When YAg2InO4 in #164 (T/K = 600) is calculated with r2SCAN, the cubic forces at classical thermal displacements percent of harmonic is 29, the four phonon percent of heat carrying phonons scattering is 25 and the tunnelling percent of conductivity is 5.
When ZrP2Se6 in #146 (T/K = 600) is calculated with r²SCAN+rVV10, the cubic forces at classical thermal displacements percent of harmonic is 24, the four phonon percent of heat carrying phonons scattering is 13 and the tunnelling percent of conductivity is 10.
We ran r2SCAN on BaZrSi3O9 in #188 (T/K = 300) and found that its cubic forces at classical thermal displacements percent of harmonic is 14, its four phonon percent of heat carrying phonons scattering is 9 and its tunnelling percent of conductivity is 15.
We ran r²SCAN+U on YFeO4 in #141 (T/K = 600) and found that its cubic forces at classical thermal displacements percent of harmonic is 25, its four phonon percent of heat carrying phonons scattering is 21 and its tunnelling percent of conductivity is 15.